Computed values

1. MgO, interstitial K atom: DD-RSH-CAM distance from the K atom to its nearest neighbour, Mg (charge +1) 2.15 Å